Computed values

PET-OMat-S (machine-learned potential) gives Cd$_2$Nb$_2$S$_7$ (C2/m, monoclinic) a bulk modulus of 29 GPa. PET-OMat-S (machine-learned potential) gives V2Pd2C (R-3m) a bulk modulus of 175 GPa. DFT (r2SCAN) predicts that AlGaP$_2$ (P2$_1$/m, monoclinic) has a bulk modulus of 81 GPa. PET-OMAD-S (machine-learned potential) predicts that CdMgS$_3$Zn (Cm, monoclinic) has a bulk modulus of 63 GPa. DFT (PBEsol) predicts that CaPRh (P-6m2, hexagonal) has a bulk modulus of 99 GPa. DFT (r2SCAN) predicts that chalcopyrite As$_2$MgSn has a bulk modulus of 54 GPa. DFT (PBEsol) predicts that AsIn$_2$LiS$_2$ (I-4m2, tetragonal) has a bulk modulus of 43 GPa. PET-OMat-S (machine-learned potential) gives Cu$_2$MgMo (P4/mmm, tetragonal) a bulk modulus of 116 GPa. SevenNet-l3i5 (machine-learned potential) gives Ca$_6$OSi$_2$ (Fm-3m, cubic) a bulk modulus of 44 GPa. DFT (PBEsol) predicts that Ba2Mg3Al (R-3m) has a bulk modulus of 28 GPa. rVV10 predicts that Pd4Se3S5 (P3m1) has a bulk modulus of 61 GPa. PET-MAD-S 1.6 (machine-learned potential) gives CGe$_3$PbSi$_3$ (Pmm2, orthorhombic) a bulk modulus of 82 GPa. DFT (PBEsol) gives CuTi$_5$ (Cmmm, orthorhombic) a bulk modulus of 122 GPa. MACE-MPA-0 (machine-learned potential) predicts that AlAu$_2$CaMg (I-4m2, tetragonal) has a bulk modulus of 60 GPa. HISS+SOC predicts that AlInTe$_4$Zn (I-4, tetragonal) has a bulk modulus of 32 GPa. DFT (PBEsol) predicts that NiSiZn (Pmmm, orthorhombic) has a bulk modulus of 137 GPa. DFT (PBEsol) gives AuBrRb$_2$ (P4/mmm, tetragonal) a bulk modulus of 16 GPa. DFT (PBEsol) predicts that TiZn$_2$Zr (Fm-3m, cubic) has a bulk modulus of 122 GPa. DFT (PBEsol) gives CoFeO$_3$ (R3c, rhombohedral) a bulk modulus of 123 GPa. DFT (PBEsol) predicts that PtSi$_2$Zr$_2$ (Immm, orthorhombic) has a bulk modulus of 178 GPa. PET-OMat-S (machine-learned potential) gives WRuNi2 (P4/mmm) a bulk modulus of 248 GPa. DFT (PBEsol) predicts that RbKLiBi (P21/m) has a bulk modulus of 13 GPa. DFT (PBEsol) gives LaNbO$_8$Si$_2$ (I-4, tetragonal) a bulk modulus of 203 GPa. SevenNet-0 (machine-learned potential) predicts that Pd$_9$TaV$_2$ (P-3m1, trigonal) has a bulk modulus of 161 GPa.